Simulation summary

Al2Te2Se (Cc, #9) was studied in r2SCAN+rVV10, where its r2SCAN-BTE κl ∥ a at 300 K equals 5.53 W/(m K), its lattice thermal conductivity along the b axis at 300 K (BTE, r2SCAN) equals 4.20 W/(m K), its c-axis κ_lat at 300 K from first-principles Boltzmann transport (r²SCAN) equals 6.20 W/(m K), its phonon MFP at 50% of cumulative κL at 300 K from the Boltzmann transport equation with r2SCAN equals 91.8 nm, its lattice contribution to the thermal conductivity at 300 K (directional average, single isotope per element, r2SCAN + BTE) equals 5.29 W/(m K) and its relative weight of four-phonon processes in the scattering of heat-conducting phonons at 300 K (r2SCAN Boltzmann transport) equals 11.4 %. The (151) face of Sc3IrZn2 (Cmmm, #65) was studied in DFT-r2SCAN, where its γ_surf equals 1.5 J/m^2. Ag6Zn7 (R-3m, #166) was studied in DFT-r2SCAN, where its K0 equals 103 GPa. Na3Mg2SbO6 (C2/m, #12) was studied in G0W0@r2SCAN, where its G0W0 onset of fast impact ionisation for electrons equals 14.04 eV, its computed G0W0 band gap used for the impact ionization rates equals 6.49 eV, its G0W0 onset of fast hole-initiated impact ionisation equals 16.4 eV and its G0W0 electron lifetime at 15 eV above the CBM equals 5.30 fs. LaPtGe (I41md, #109) was studied in DFT-r2SCAN, where its modulus of elasticity in shear equals 33 GPa and its elastic modulus (E) equals 90 GPa. Experimentally, Zn2SiO4 (willemite, R-3) has a band gap of 5.4 eV. zinc silicate (Pbca, #61) was studied in DFT-HSE06, where its computed lowest direct bandgap equals 4.65 eV. Y2HgO4 (Fd-3m, #227) was studied in r2SCANh (remark: without LO-TO splitting), where its highest-frequency Γ mode without LO–TO splitting equals 560 cm-1. Within Boltzmann equation in r2SCAN+U, EuCu3O4 (Pm-3n, #223) is found to have a mode-averaged phonon linewidth normalized by frequency at 300 K in r2SCAN with a Hubbard U correction of 2.8 %. Ba2ZnN2 (I4/mmm, #139) was studied in DFT-HSE06, where its formation energy equals -0.4 eV atom⁻¹. The (101) face of Cu2CdIn2Se5 (C2221, #20) was studied in DFT-r2SCAN, where its γ_surf equals 0.4 J/m^2. The (10-17) face of Ca2AsI (R-3m, #166) was studied in r2SCAN+rVV10, where its γ_surf equals 0.5 J/m^2. Within DFT-r2SCAN, the (110) face of aluminium niobate (P2/c, #13) is found to have a γ_surf of 1.3 J/m^2. Within DFT-r2SCAN, La4IrAl (F-43m, #216) is found to have a formation energy of -0.5 eV atom⁻¹. SbTe2 (P-3m1, #164) was studied in r2SCAN+rVV10, where its formation energy equals 0.0 eV atom⁻¹. CdBe4Te5 (I-4m2, #119) (temperature: 300, mass of: Cd, mass: 9.0) was studied in Boltzmann equation in r2SCAN+rVV10, with Cd's mass set to 9, where its relative coherence contribution to the lattice thermal conductivity at 300 K (BTE, r2SCAN, one element's mass changed) equals 0.53 %, its r2SCAN BTE 4ph share of heat-carrying phonon scattering at T = 300 K with mass substitution on one element equals 10.1 %, its κ-weighted median phonon MFP at 300 K with mass substitution on one element (Boltzmann transport, r2SCAN meta-GGA) equals 82.0 nm, its κph,a (300 K, r2SCAN BTE, modified mass for one atomic species) equals 26.37 W/(m K), its phonon thermal conductivity along the b axis at T = 300 K from r²SCAN Boltzmann transport calculations with the mass of one atomic species modified equals 26.37 W/(m K) and its phonon thermal conductivity in the c direction at 300 K from the BTE with r2SCAN force constants and one element assigned a different mass equals 12.10 W/(m K). Sc7Pd2Te2 (Imm2) was studied in DFT-r2SCAN (remark: the magnetic order is undecided), where its largest local moment equals 0.09 μB, its saturation magnetic polarisation Js equals 0.03 T, its absolute spin polarisation at the Fermi level equals 3 % and its magnetic energy difference ΔE = E_other − EFM (lowest-energy other order) equals 1 meV per magnetic atom. SrCuSbOSe2 (P21/m) was studied in DFT-HSE06, where its computed lowest direct bandgap equals 2.07 eV. CsAgCu2Cl4 (I222) was studied in r2SCAN+rVV10, where its formation energy equals -1.0 eV atom⁻¹. The (100) face of MgHg4S5 (I-4, #82) was studied in r2SCAN+rVV10, where its γ_surf equals 0.4 J/m^2. Cr2Ta2O11 (R-3m) (gap: G0W0, wavelength: 193, thickness: 500) was studied in r2SCAN with independent particles and G0W0's gap, where its polarization anisotropy of the absorption onset equals 0.00 eV, its α at λ = 193 nm equals 96.55 per μm, its theoretical maximum solar cell efficiency for a film 500 nm thick equals 0.4 %, its high-frequency dielectric constant ε∞ in the independent-particle approximation equals 4.51 and its Abbe number Vd equals 17.2. FeSi-type cobalt monosilicide was studied in DFT-r2SCAN, where its modulus of elasticity in shear equals 132 GPa and its elastic modulus (E) equals 337 GPa. Within DFT-r2SCAN, Sc3GaS (Cmcm) (remark: the magnetic order is undecided) is found to have a largest local moment of 0.05 μB, a saturation magnetic polarisation Js of 0.03 T, an absolute spin polarisation at the Fermi level of 1 % and a magnetic energy difference ΔE = E_other − EFM (lowest-energy other order) of 1 meV per magnetic atom. The (110) surface of Cd4ZnS5 (Cmc21) was studied in DFT-r2SCAN, where its γ_surf equals 0.5 J/m^2. Experimentally, InSb (F-43m) has a thermal conductivity of 0.16 W/(cm K) (300 K, lattice part, n-type). zinc-blende InSb (F-43m) (temperature: 300) was studied in DFT-HSE06, where its HSE06 κph(300 K) along the crystallographic c axis from the Peierls–Boltzmann equation equals 17.11 W/(m K).